Computed values

Task: estimate the PBEsol on HSE06 geometries result for a F interstitial defect neighboring a substitutional C dopant in diamond cubic silicon (charge 0, spin 1/2, about Cs symmetry, nucleus: Si with 4 Si at 2.33 to 2.36 Å, 3.47 Å from the atom with the most spin, mean of 2 alike) (remark: this charge is never the stable one; probably depends on the cell's size; the isotropic part lacks core polarization).
Answer: ²⁹Si isotropic hf coupling (A_xx + A_yy + A_zz)/3 -14.6 MHz and ²⁹Si dipolar hyperfine coupling T (A∥ = a_iso + 2T) -0.24 MHz

Task: estimate the r²SCAN result for an In atom (bonded to 6 O; 3.52 Å from the defect) at an O vacancy holding two H (charge 0; as two H on metals; the missing O was bonded to 2 Ga and 1 Zn; nearest metals Ga at 1.9 Å, Zn at 2.1 Å, Ga at 2.5 Å, Ga at 3.1 Å and Zn at 3.4 Å) in a-InGaZnO4 (remark: not checked against measurements; a learned potential made the glass; with the core hole its sign may differ).
Answer: initial-state In 1s core-level binding energy shift relative to the In average in the defect-free film -0.26 eV and initial-state indium 1s core-electron binding energy minus that of the same atom without the defect -0.08 eV

Task: estimate the r²SCAN result for an O monovacancy neighboring Mg on the Al site in alpha-aluminum oxide (charge state -1) (remark: the vacancy's electrons may be shared out unevenly).
Answer: Bader charge on a single O atom at 2.7 Å from the defect centre -1.71 e, mean Bader charge per atom for 2 O atoms lying 2.9 Å from the defect center -1.69 e, mean Bader charge per atom for 2 O atoms lying 3.0 Å from the defect center -1.67 e, Bader charge on a single Al atom at 3.1 Å from the defect centre 2.51 e, Bader charge on a single Al atom at 3.2 Å from the defect centre 2.51 e and Bader charge on a single O atom at 3.3 Å from the defect centre -1.70 e

Task: estimate the transition-state theory on PBEsol with r2SCAN+rVV10's prefactor result for a single Ir adatom on Ir(111) with 25% of the surface-layer atoms replaced by Zr (remark: not checked against measurements; functionals disagree on its spin; the added element's arrangement is assumed; the prefactor is assumed, and may be tenfold off).
Answer: single-path rate of place exchange between adatom and surface atom at 25 °C 5e-10 s⁻¹, single-path rate of place exchange between adatom and surface atom at 100 °C 1e-05 s⁻¹, single-path rate of place exchange between adatom and surface atom at 250 °C 0.88 s⁻¹ and single-path rate of place exchange between adatom and surface atom at 400 °C 470 s⁻¹